| Formula | Symmetry | Case | Theory | Remark | Result |
|---|---|---|---|---|---|
| Sr₂PdAg intermetallic | #123 | (110)-oriented surface, 7.9 Å film | GGA-PBEsol | - | surface energy 0.6 J/m2 |
| Fe₃Co₂Ni intermetallic | #156 | (11-20)-oriented surface, 4.9 Å film | r²SCAN | not the ground state | surface energy 2.4 J/m2 |
| Ba₂SrSn₂Sb₄ (barium strontium tin antimonide) | #12 | (010)-oriented surface, 8.0 Å film | GGA-PBEsol | - | density of states N(E) averaged over approximately EF ± 0.2 eV 0.274 states/eV per atom |
| BiInO₃ (bismuth indium oxide) | #62 | (001)-oriented surface, 5.6 Å film | LDA | - | EA 3.2 eV |